DFT results

- TlVF6 (R-3), on the lattice of TlCrF6: HSE06 (remark: doubtful) calculated E_g (direct) 3.085 eV, arithmetic mean of the Voigt and Reuss shear moduli 10.52 GPa, Hill-averaged Young's modulus 28.72 GPa, single-crystal elastic constant C11 54.07 GPa, single-crystal elastic constant C12 25.06 GPa, single-crystal elastic constant C13 22.98 GPa
- orthorhombic La3NbO7 (#63), [001]–[100] shear strain: +3.6%: MN15 calculated E_g (direct) 6.387 eV
- PbGe2Si5 (Pmm2): HSE06 calculated E_g (direct) 0.746 eV
- Pb2MgSnTe4 (R3m), on the lattice of Pb2CdSnTe4: HSE06 calculated E_g (direct) 0.875 eV
- triclinic C5H6N2O4 (#2), pressure: 1.5 GPa: HSE06+D3 calculated E_g (direct) 4.923 eV
- monoclinic In3GaAl6As6Sb4 (#5), +2% axial strain along [100] at fixed cross-section: HSE06 calculated E_g (direct) 1.246 eV, strain energy per atom 3.103 meV/atom, axial stress under uniaxial loading (tensile positive) 1.836 GPa
- rhombohedral MgGaSbS (#160): HSE06 calculated E_g (direct) 1.653 eV
- BaCuBiS3 (P21/m), +1.5% uniaxial strain along [010]: N12-SX calculated E_g (direct) 1.821 eV